HSE06 run on SnTi in P6/mmm finished: computed band gap Eg = 0.00 eV
HSE03 run on Pd2PtAg in P4/mmm (remark: doubtful) finished: average DOS within approximately ±0.2 eV of the Fermi level = 0.707 states/eV per atom, Fermi-surface average of vF = 4.008 10⁵ m/s